Crystal & Symmetry & System & Functional & Remark & Result \\
\hline
Pd3V2 & I4/mmm, No. 139 & (110)-oriented surface, 5.7 Å film & r²SCAN+D3(BJ)-ATM & - & density of electronic states g(E) within roughly 0.2 eV on either side of the Fermi level 1.107 states/eV per atom \\
PbSnSe2 & P-1 & neutral Se vacancy (next to 4 Pb and 2 Sn), 32-atom cell, from the pure elements & r²SCAN+SOC & doubtful: it includes the strain energy of another functional's geometry & formation enthalpy 2.13 eV \\
Ga4NPAs2 & Amm2 & Si substituting for As, 1 in 8 & r²SCAN+rVV10 & - & substitution energy E_sub 1.56 eV \\
Sc5SnBi4 & I4/m & - & PET-MAD-S 1.6 (machine-learned potential) & without LO-TO splitting & highest Γ-point phonon frequency 203 cm-1 \\